Simulation summary

[PBE] SSeW, isolated sheet, strained +1.5% along both in-plane axes: theoretical E_gap = 1.41 eV
[r2SCAN] Hf2SnSiO8 [I-4m2], -1% biaxial strain in the (001) plane: theoretical E_gap = 4.18 eV